DFT results

compound; case; functional; remark; distance from the Mn solute to the nearest Rh atom [Å]; net Bader charge of the Mn solute [e]; Hirshfeld-projected local moment on the Mn impurity atom [μ_B]; Voronoi volume of the Mn solute [Å³]
Mn at the coincidence interface of Rh(111) with Ti(0001); most stable site, one solute atom per 1.00 nm², matched at 16:13 surface cells, rotated by 13.9°, Ti strained by 1.6% and 1.6%; r²SCAN; an idealized interface, with no sites tried inside the Ti; 2.66; 0.89; 3.77; 14.1